Simulation summary

Within PBE0, In$_7$P$_6$As (Cm, #8) is found to have a calculated band gap of 1.89 eV.